r²SCAN+rVV10 gives C13H12ClNO2 [P-1, no. 2] a C24 of 0.2 GPa, a C25 of -0.1 GPa, a C26 of -1.6 GPa, a C34 of 1.0 GPa, a C35 of -3.7 GPa and a C36 of 1.3 GPa.

r²SCAN+SOC predicts that MgCo5Ga4 [P4/mmm, no. 123] has a magnetic anisotropy constant K of 0.67 MJ/m³ and a MCA energy of 0.10 meV per magnetic atom.

r2SCAN meta-GGA predicts that ScHfCoCu [F-43m, no. 216] has a scandium site moment of -0.19 μB, a hafnium site moment of -0.19 μB, a cobalt site moment of 1.35 μB and a copper site moment of -0.05 μB.

r²SCAN+U gives Ba3Mo2O8 [C2, no. 5] a mean Bader charge on barium atoms of 1.63 e, a mean Bader charge on molybdenum atoms of 2.41 e and a mean Bader charge on oxygen atoms of -1.21 e.

r2SCAN meta-GGA predicts that CaPbCr2O8 [P-3m1, no. 164] has a cell volume per atom of 16.4 Å3/atom.

r2SCAN meta-GGA gives Hf3Zr3IrBi2 [P-62m, no. 189] an unscreened plasma frequency of 3.34 eV, a Fermi-surface rms average of vF of 4.06 ×10⁵ m/s, a ρ0 × λ of 18.6 ×10⁻¹⁶ Ω m², a lowest Drude plasma frequency of 1.76 eV, a largest principal plasma frequency of 5.22 eV and a resistivity–mean free path product along the best axis of 7.84 ×10⁻¹⁶ Ω m².

r²SCAN+U predicts that MgNi2O4 [Cmcm, no. 63] has a cell volume per atom of 8.9 Å3/atom.

r2SCAN meta-GGA predicts that NiInCr4S8 [F-43m, no. 216] has a mean local plus induced spin moment per Ni atom of 1.03 μB and a mean local plus induced spin moment per Cr atom of 2.95 μB.

HSE06 hybrid DFT gives MnSc2O4 [Fd-3m] a largest unsigned sphere-projected magnetic moment among manganese sites of 4.14 μB.

r²SCAN+rVV10 gives Sr8AuBi5 [I-4, no. 82] a calculated minimum direct band gap with spin-orbit coupling of 0.49 eV.

r2SCAN meta-GGA gives La2Pd3Sb [P63/mmc, no. 194] a ΔHf of -1.00 eV per atom.

r²SCAN+rVV10 gives BaCu2Sb4 [Fddd, no. 70] a calculated SOC-corrected band gap of 0.00 eV.